Computed values

tetragonal NaLaZr2O6 [P4/mmm, No. 123] by DFT-PBEsol => formation energy per atom -3.23 eV atom⁻¹
GeSnO2 [P4mm] by vdW-DF-cx => formation energy per atom -1.28 eV atom⁻¹
orthorhombic WCrO6 [Pmma, No. 51] by DFT-PBE => formation energy per atom -1.77 eV atom⁻¹
rhombohedral SrAl2SnO6 [R32, No. 155] by DFT-PBEsol => formation energy per atom -2.57 eV atom⁻¹